{"compound": "zinc-blende tantalum nitride", "method": "PET-MAD-S 1.6 (machine-learned potential)", "energy relative to the WC type structure [meV/atom]": 508.4}
{"compound": "molybdenum monocarbide", "space_group": "F-43m", "method": "RPA@r2SCAN", "energy relative to the WC type structure [meV/atom]": 704.0}